Simulation summary

According to r2SCAN, orthorhombic Ag$_{3}$PtSr$_{4}$ in Pmm2 has an electric field gradient V$_{zz}$ at Pt of -12.4 ×10²¹ V/m² and an electric field gradient asymmetry η at the platinum nucleus of 0.85.